Within HISS, Rh2RuAl4 (space group #160) (-1% biaxial strain in the (0001) plane) is found to have an E(ε) − E(0) of 2.965 meV/atom and an avg. in-plane stress (+ = tension) of -3.433 GPa.
Ti2NbWC3 (space group Cm) (+1.2% biaxial strain in the (001) plane) was studied in r2SCAN meta-GGA, where its E(ε) − E(0) equals 4.387 meV/atom and its avg. in-plane stress (+ = tension) equals 5.179 GPa.
Within DFT-LDA, GaAl5As6 (space group Pmm2) (+2.4% biaxial strain in the (001) plane, other dimensions held) is found to have an E(ε) − E(0) of 12.96 meV/atom and an avg. in-plane stress (+ = tension) of 3.704 GPa.
Within MACE-MPA-0 (machine-learned potential), Au4Ag2Cd3 (space group #12) (-1.6% biaxial strain in the (010) plane) is found to have an E(ε) − E(0) of 3.005 meV/atom and an avg. in-plane stress (+ = tension) of -1.470 GPa.
Within PET-OMat-S (machine-learned potential), CrIr7 (space group Fm-3m) (+3% biaxial strain in the (111) plane) is found to have an E(ε) − E(0) of 51.03 meV/atom and an avg. in-plane stress (+ = tension) of 17.84 GPa.
Within SCAN+rVV10, NaAuC2 (space group #123) (+1% biaxial strain in the (001) plane) is found to have an E(ε) − E(0) of 0.963 meV/atom and an avg. in-plane stress (+ = tension) of 0.764 GPa.
Within PET-OMat-S (machine-learned potential), In9GaPb2 (space group #123) (+1.5% biaxial strain in the (010) plane) is found to have an E(ε) − E(0) of -0.383 meV/atom and an avg. in-plane stress (+ = tension) of -0.103 GPa.
TlGaSeTe (space group P-6m2) (-3% biaxial strain in the (0001) plane) was studied in r²SCAN+D3(BJ) (remark: doubtful), where its E(ε) − E(0) equals 13.20 meV/atom.
Within rVV10, CH3SiNO (space group #62) (+2% biaxial strain in the (001) plane) is found to have an E(ε) − E(0) of 0.494 meV/atom and an avg. in-plane stress (+ = tension) of 0.320 GPa.
Within PET-OMAD-S (machine-learned potential), Cd3HgS4 (space group #38) (-0.75% biaxial strain in the (010) plane) is found to have an E(ε) − E(0) of 0.762 meV/atom and an avg. in-plane stress (+ = tension) of -0.614 GPa.
Within PET-MAD-S 1.6 (machine-learned potential), TiAu4 (space group #87) (+1% biaxial strain in the (001) plane) is found to have an E(ε) − E(0) of 0.938 meV/atom and an avg. in-plane stress (+ = tension) of 0.899 GPa.
Within r2SCAN meta-GGA, BaYAgSe3 (space group Cmcm) (+2% biaxial strain in the (001) plane) is found to have an E(ε) − E(0) of 6.425 meV/atom and an avg. in-plane stress (+ = tension) of 1.879 GPa.
Within PET-OMAD-S (machine-learned potential), PtPd2Tl (space group #123) (-0.8% biaxial strain in the (001) plane) is found to have an E(ε) − E(0) of 1.011 meV/atom and an avg. in-plane stress (+ = tension) of -1.270 GPa.
Within r²SCAN+D3(BJ), C7H4Cl2O (space group #4) (+3% biaxial strain in the (001) plane, other dimensions held) is found to have an E(ε) − E(0) of 1.598 meV/atom and an avg. in-plane stress (+ = tension) of 0.625 GPa.
Within SevenNet-l3i5 (machine-learned potential), Ca3CuN2O (space group P4/mmm) (+2% uniaxial strain along [001]) is found to have an E(ε) − E(0) of 2.492 meV/atom and an axial stress under uniaxial loading (tensile positive) of 2.496 GPa.
TaRuCo2 (space group #123) (-1.2% uniaxial strain along [100]) was studied in PET-OMAD-S (machine-learned potential), where its E(ε) − E(0) equals 1.145 meV/atom and its axial stress under uniaxial loading (tensile positive) equals -2.467 GPa.
Within vdW-DF3-opt2, MgZnS2 (space group #115) (-0.75% biaxial strain in the (001) plane) is found to have an E(ε) − E(0) of 0.543 meV/atom and an avg. in-plane stress (+ = tension) of -0.542 GPa.
Mg2In4AlZnSn4 (space group #23) (-1.5% biaxial strain in the (010) plane, other dimensions held) was studied in PET-MAD-S 1.6 (machine-learned potential), where its E(ε) − E(0) equals 3.387 meV/atom and its avg. in-plane stress (+ = tension) equals -1.539 GPa.
CI4 (space group #121) (-1.6% uniaxial strain along [110]) was studied in rev-vdW-DF2, where its E(ε) − E(0) equals 0.451 meV/atom and its axial stress under uniaxial loading (tensile positive) equals -0.226 GPa.
Within r2SCAN meta-GGA, Cu4Hg2SiGeS4Se4 (space group #1) (-1.6% biaxial strain in the (010) plane) is found to have an E(ε) − E(0) of 4.711 meV/atom and an avg. in-plane stress (+ = tension) of -2.127 GPa.
Within PET-OMat-S (machine-learned potential), TiCo6Ge6 (space group P6/mmm) (-1.5% uniaxial strain along [0001]) is found to have an E(ε) − E(0) of 3.296 meV/atom and an axial stress under uniaxial loading (tensile positive) of -5.398 GPa.
SrO2 (space group #15) (+2.25% shear strain between [010] and [001]) was studied in vdW-DF-cx, where its E(ε) − E(0) equals 0.755 meV/atom and its shear stress τ equals 0.725 GPa.
Within DFT (PBEsol), Cu4Ag2PdIn3Sn2 (space group #6) (+3% uniaxial strain along [001], other dimensions held) (remark: doubtful) is found to have an E(ε) − E(0) of 5.026 meV/atom.
PdPt4Ni3 (space group I4/mmm) (+1.5% biaxial strain in the (110) plane, other dimensions held) was studied in EAM (force field), where its E(ε) − E(0) equals 8.967 meV/atom and its avg. in-plane stress (+ = tension) equals 7.019 GPa.
Within CHGNet 0.3.0 (machine-learned potential), TiSi3NbC5 (space group #156) (+1% uniaxial strain along [0001]) is found to have an E(ε) − E(0) of 0.498 meV/atom and an axial stress under uniaxial loading (tensile positive) of 1.353 GPa.
Within PET-OMAD-S (machine-learned potential), Y5ScGa2O2 (space group Amm2) (+1.5% shear strain between [010] and [100]) is found to have an E(ε) − E(0) of 0.711 meV/atom and a shear stress τ of 0.767 GPa.
Within vdW-DF2, CdGa4Sb4S (space group R3m) (+2.4% uniaxial strain along [11-20], other dimensions held) is found to have an E(ε) − E(0) of 3.215 meV/atom and an axial stress under uniaxial loading (tensile positive) of 1.437 GPa.
Within DFT (PBEsol), Na2O (space group #227) (+2% biaxial strain in the (111) plane, other dimensions held) is found to have an E(ε) − E(0) of 3.308 meV/atom and an avg. in-plane stress (+ = tension) of 0.626 GPa.
Within PET-OMat-S (machine-learned potential), CdZn4S2Se3 (space group #160) (+2.4% biaxial strain in the (0001) plane) is found to have an E(ε) − E(0) of 9.147 meV/atom and an avg. in-plane stress (+ = tension) of 2.530 GPa.
Ti3NbC2N2 (space group #160) (-4.5% uniaxial strain along [11-20], other dimensions held) was studied in GFN1-xTB (tight binding), where its E(ε) − E(0) equals 26.39 meV/atom and its axial stress under uniaxial loading (tensile positive) equals -22.70 GPa.
TiSi2O6 (space group #5) (+3.6% shear strain between [001] and [010]) was studied in MACE-MPA-0 (machine-learned potential), where its E(ε) − E(0) equals 1.672 meV/atom and its shear stress τ equals 0.971 GPa.
Within PET-OMAD-S (machine-learned potential), SrCaCu2As2 (space group #164) (+1.5% uniaxial strain along [0001]) is found to have an E(ε) − E(0) of 1.014 meV/atom and an axial stress under uniaxial loading (tensile positive) of 1.056 GPa.